Calculated properties

- Mg3Mn2HgS6 (space group P3m1): r2SCAN+rVV10 (remark: not the ground state) largest spin moment on one atom 4.421 μB
- InGa5N5As (space group P3m1, No. 156): r2SCAN (remark: without LO-TO splitting) top optical phonon 678 cm-1
- Sr2Mg2SiGe (space group P4mm, No. 99): optPBE-vdW volume 26.2 Å³/atom
- Ta2W3Ge (space group R-3m, No. 166): MACE-MPA-0 (machine-learned potential) volume 16.8 Å³/atom
- BaSrZn2SiAl (space group P3m1, No. 156): PBEsol elastic Debye temperature 248.6 K
- Ge5Si3 (space group R3m), +1.2% uniaxial strain along [11-20]: HSE06 mean transverse strain -0.224 %
- MoPt (space group P4/mmm): r2SCAN lowest optical phonon at the zone centre (negative if imaginary) 129.7 cm⁻¹
- YTiNO2 (space group I212121, No. 24): PBEsol mean electron mass 0.75 m_e